h-BN-like ZnO with 4.17% In and 2.08% compensating vacancies on the cation sublattice, constrained to be planar, zero external stress, random alloy modelled by one Zn45In2O48 SQS
functional: HSE06 on r2SCAN+rVV10 geometries
remark: this method missed its lab check
calculated band-gap energy (counting any defect levels): 2.51 eV

anatase-type TiO2 containing 2 interstitial H and 2 Ti-site Sc for every 8 formula units, most stable of the configurations tested, unstressed P-1 structure
functional: HSE06 on r2SCAN+rVV10 geometries
remark: not checked against measurements
calculated band-gap energy: 3.80 eV

ZrO2, polar orthorhombic Pca21 structure, O sublattice 1.56% vacant with no charge compensation, (001)-oriented film, -2% biaxial strain, Zr32O63 supercell
functional: PBEsol
remark: not checked against measurements
calculated band-gap energy (counting any defect levels): 1.40 eV

polar orthorhombic (Pca21) Hf0.5Zr0.5O2 with Gd on 6.25% of the cation sites and compensating vacancies on 1.56% of the O sites, (001) thin film under +2% biaxial strain, one quasirandom Hf15Zr15Gd2O63 supercell
functional: PBEsol
remark: not checked against measurements; 4f levels left out
calculated band-gap energy (counting any defect levels): 3.37 eV

Zn0.67Mg0.33O (wurtzite), Sr content 8.33% of cation sites, zero external stress, single Zn28Mg16Sr4O48 SQS cell, concerted ferroelectric switching via layered hexagonal geometry
functional: HSE06 on r2SCAN+rVV10 geometries
calculated band-gap energy (at the transition state): 3.26 eV

polar orthorhombic (Pca21) Hf0.5Zr0.5O2 with Ga on 12.5% of the cation sites and compensating vacancies on 3.12% of the O sites, (111) thin film under +2% biaxial strain, one quasirandom Hf14Zr14Ga4O62 supercell
functional: HSE06 on r2SCAN+rVV10 geometries
remark: not checked against measurements; the polar phase is strongly distorted
calculated band-gap energy (counting any defect levels): 5.24 eV

wurtzite GaN with Lu on 8.33% of the cation sites, (0001) film at -2% biaxial strain, one quasi-random Ga44Lu4N48 cell
functional: r2SCAN+rVV10
remark: the same calculation in HSE06 missed its lab check
calculated band-gap energy (counting any defect levels): 2.50 eV

van der Waals stack of 4 WS2 monolayers in the order AbA, BcB, CaC, BcB, site order: bottom to top, uppercase = anion
functional: optB86b-vdW
remark: not checked against measurements
calculated band-gap energy: 1.15 eV

Ca:ZrO2, monoclinic P21/c, with Ca on 3.12% of cation sites, compensating V_O on 1.56% and uncompensated V_O on 3.12% of O sites, zero external stress, random alloy modelled by one Zr31CaO61 SQS
functional: r2SCAN
remark: not checked against measurements; only r2SCAN+rVV10 found the lowest electronic state
calculated band-gap energy (counting any defect levels): 0.25 eV

wurtzite-type AlN with zinc substituted on 25% and zirconium on 25% of the cation sites, zero external stress, random alloy modelled by one Al24Zn12Zr12N48 SQS
functional: PBEsol
remark: the same calculation in HSE06 missed its lab check
calculated band-gap energy (counting any defect levels): 1.67 eV

NaCl-type Ga0.75Sc0.25N with La substituting 2.08% of the cations, zero external stress, random alloy modelled by one Ga35Sc12LaN48 SQS
functional: HSE06 on r2SCAN+rVV10 geometries
remark: this method missed its lab check
calculated band-gap energy (counting any defect levels): 2.43 eV

layered hexagonal (held flat) AlN with Ga on 8.33% of the cation sites, stress-free, one quasi-random Al44Ga4N48 cell
functional: r2SCAN
remark: the same calculation in HSE06 missed its lab check
calculated band-gap energy (counting any defect levels): 3.80 eV